Simulation summary

Q: What does r²SCAN+rVV10 give for a vacuum-separated Hf0.5Zr0.5O2 (001) slab containing 6 cation planes and constructed from the non-centrosymmetric orthorhombic structure (space group Pca2_1) (polar axis c, Hf and Zr in alternate planes, with 1 HF taken up on each face per 26 Å² cell, faces named by its polarization as cut) (remark: not checked against measurements; the film left that phase as it relaxed, and what it became depends on the search; sensitive to the arrangement of H; the k-mesh can miss a band edge)?
A: The ionization potential (IP) on the positive-polarization side is 8.19 eV, the ionization energy of the negative polar surface is 8.19 eV, the electron affinity (positive polarization face) is 3.85 eV, the electron affinity of the negative polar surface is 3.85 eV and the calculated band gap (counting any surface states) is 4.34 eV.

Task: estimate the r²SCAN+rVV10 result for a vacuum-separated HfO2 (011) slab containing 8 cation planes and constructed from the non-centrosymmetric orthorhombic structure (space group Pca2_1) (polar axis c, with 1 × (O replaced by 2 Cl) on each face per 37 Å² cell) (remark: not checked against measurements; it may have no barrier to the lower form; only metastable; the k-mesh can miss a band edge).
Answer: ionization potential (IP) on the positive-polarization side 6.97 eV, ionization energy of the negative polar surface 8.36 eV, electron affinity (positive polarization face) 3.79 eV, electron affinity of the negative polar surface 5.18 eV and calculated band gap (counting any surface states) 3.18 eV

Task: estimate the HSE06 on r²SCAN+rVV10 geometries result for a slab model of the monoclinic ZrO2 (100) surface (P21/c, free-standing, 6 cation layers) (at -1.5% biaxial strain, bare) (remark: not checked against measurements; the k-mesh can miss a band edge).
Answer: mean IE of the two faces 8.25 eV, mean of the top- and bottom-surface EAs 3.10 eV and calculated band gap (counting any surface states) 5.15 eV

Task: estimate the HSE06 on r²SCAN+rVV10 geometries result for free-standing wz-AlN(0001) (bulk space group P6_3mc, thickness of 3 cation layers) (2×2 cell, with 3 × (OH⁻ added on the positive face and H⁺ added on the negative face) per 33 Å² cell) (remark: this method missed its lab check; sensitive to the arrangement of H; the k-mesh can miss a band edge).
Answer: bulk-based ionization potential (IP) of the positive polar face 5.95 eV and bulk-referenced ionization potential of the negatively polarized surface 5.10 eV